Calculated properties

ScPb$_2$BiO$_6$ (#225); PBE; calculated minimum vertical band gap 1.783 eV
BAlNSb (#25), under 9 GPa; PBEsol; lattice parameter along the a axis 2.746 angstrom; length of lattice vector b 3.699 angstrom; c 5.232 angstrom; mass per unit volume 5.423 g/cm^3; average nearest-neighbor distance 1.855 angstrom; shortest N nearest-neighbour distance 1.562 angstrom
YCu$_4$Al$_8$ (#139), ε = +3% along [110], all other strain components zero; PBE; calculated E$_{gap}$ 0.00 eV
Mg$_3$FeB$_8$ (#65), +1% equibiaxial strain in (001); r2SCAN (remark: doubtful); V/N 9.2 Å³ per atom